When gaseous V(NEtMe)3 (name: tris(ethylmethylamido)vanadium) is calculated with r2SCAN-D4//ωB97X-D3(BJ) (remark: not checked against measurements), the VIE is 6.08 eV, the adiabatic ionization energy (rearranged cation) is 5.38 eV, the AEA is 0.47 eV and the VDE of the anion is 1.05 eV.
We ran PBE0-D3(BJ)//ωB97X-D3(BJ) on gaseous Si(NsBu2) (name: (di-sec-butylamido)silicon) (remark: not checked against measurements) and found that its VIE is 6.16 eV and its AIE is 5.80 eV.
We ran r2SCAN-D4//ωB97X-D3(BJ) on gaseous SiHF2Cl (name: chlorodifluorosilane) (remark: this method's mean absolute error is over its lab check's limit) and found that its VIE is 12.45 eV.
We ran r2SCAN-D4//ωB97X-D3(BJ) on gaseous HF (name: hydrogen fluoride) (remark: this method's mean absolute error is over its lab check's limit) and found that its VIE is 16.06 eV.
When gaseous SnCl4(NH3) (name: amminetetrachlorotin) is calculated with PBE0-D3(BJ)//ωB97X-D3(BJ) (remark: not checked against measurements), the VIE is 10.66 eV, the AIE is 9.83 eV, the electron affinity (vertical) is 0.98 eV, the AEA is 2.12 eV and the VDE of the anion is 3.60 eV.
When gaseous OsOCl (name: chlorooxoosmium) is calculated with B2GP-PLYP-D3(BJ)//ωB97X-D3(BJ) (remark: not checked against measurements), the VIE is 9.45 eV, the AEA is 2.20 eV and the VDE of the anion is 2.75 eV.
We ran CCSD(T)//ωB97X-D3(BJ) on gaseous Te(tBu)F (name: (tert-butyl)fluorotellurium) (remark: not checked against measurements) and found that its VIE is 8.21 eV, its AIE is 8.13 eV, its electron affinity (vertical) is 0.23 eV, its AEA is 0.96 eV and its VDE of the anion is 1.86 eV.
When gaseous FeS (name: iron monosulfide) is calculated with PBE0-D3(BJ)//ωB97X-D3(BJ) (remark: not checked against measurements), the VIE is 8.09 eV and the electron affinity (vertical) is 1.66 eV.
We ran ωB97M-V//ωB97X-D3(BJ) on gaseous IrCp(py) (name: (cyclopentadienyl)(pyridine)iridium) (remark: not checked against measurements) and found that its VIE is 7.46 eV and its adiabatic ionization energy (rearranged cation) is 6.70 eV.
When gaseous GeO(OH)2 (name: dihydroxooxogermanium) is calculated with CCSD(T)//ωB97X-D3(BJ) (remark: not checked against measurements), the VIE is 10.79 eV, the AIE is 10.37 eV, the electron affinity (vertical) is 0.37 eV, the AEA is 1.37 eV and the VDE of the anion is 2.64 eV.
When gaseous SnH(NH2)3 (name: triamidohydridotin) is calculated with PBE0-D3(BJ)//ωB97X-D3(BJ) (remark: not checked against measurements), the VIE is 8.78 eV and the AIE is 8.32 eV.
We ran r2SCAN-D4//ωB97X-D3(BJ) on gaseous BHI (name: hydridoiodoboron) (remark: not checked against measurements) and found that its VIE is 8.40 eV, its electron affinity (vertical) is 0.59 eV, its AEA is 0.91 eV and its VDE of the anion is 1.58 eV.